Mo7Ag (C2/m), Zn substituting for Ag, 1 in 4 / PBEsol / density of states N(E) averaged over approximately E$_F$ ± 0.4 eV 0.715 states/eV per atom
V7Ir (I4/mmm), neutral Ir vacancy, 32-atom cell, V-rich / HSE06 (remark: doubtful: it includes the strain energy of another functional's geometry) / ΔE$_f$ 3.1 eV
CrPd$_4$, thin film exposing the (001) face, with a thickness of about 8 Å / TM (remark: not the ground state) / density of states N(E) averaged over approximately E$_F$ ± 0.2 eV 1.109 states/eV per atom / spin polarization near the Fermi level 53.66 % / highest spin moment of any atom 3.432 Bohr magnetons
RuPtNi$_2$Al$_4$ (#99) / r2SCAN / density of states N(E) averaged over approximately E$_F$ ± 0.2 eV 0.376 states/eV per atom
Ba$_3$MgY$_3$Se$_8$ (#166), Te-for-Se substitution (6-fold site), 1 of 16 replaced / r2SCAN / lattice parameter a 8.427 angstrom / lattice constant c 22.53 angstrom / average distance from the dopant site to its 6 nearest neighbors 3.161 angstrom / ΔV/V (per-atom volumes) 1.660 %
Sc$_2$ZnGa (#123), Li-for-Ga substitution, 1 of 8 replaced / HSE06 / substitution energy E$_{sub}$ 1.3 eV
(001)-oriented AgAl$_8$ surface (#139), d$_{slab}$ = 8.0 Å / HSE06 / density of states N(E) averaged over approximately E$_F$ ± 0.2 eV 0.397 states/eV per atom
(110)-oriented BaIrIn$_2$ surface (#63), d$_{slab}$ = 12.3 Å / PBEsol (remark: doubtful) / density of states N(E) averaged over approximately E$_F$ ± 0.2 eV 0.688 states/eV per atom
PuNiC2 (Amm2), (010) surface, 6.8 Å film / PBEsol+SOC / density of states N(E) averaged over approximately E$_F$ ± 0.2 eV 1.712 states/eV per atom / highest spin moment of any atom 4.735 Bohr magnetons / maximum on-site orbital magnetic moment (absolute value) 2.591 Bohr magnetons
α-BiSeO$_3$Cl, Sb-for-Se substitution, 1 of 4 replaced / PBEsol / total spin magnetic moment of the cell 1 Bohr magnetons / highest spin moment of any atom 0.157 Bohr magnetons
(101)-oriented MoCuAl$_4$ surface (#123), d$_{slab}$ = 16.9 Å / LDA / workfunction 4.5 eV
MoPbO$_4$ (#109) / PBEsol (remark: doubtful: the cell and its end members may not have kept one structure) / ΔE$_{mix}$ vs. P42/mnm PbO$_2$ and P42/mnm MoO$_2$ -243.5 meV atom⁻¹